With r²SCAN+SOC, we obtain for HfWGeSi3 (P4mm) an atomic volume of 15.0 Å3/atom. Calculations on the cobalt gallium selenide CoGa2Se4 (I-42m) (ε_biax = -0.75% in the (001) plane) with DFT (r2SCAN) yield an atomic volume of 23.6 Å3/atom.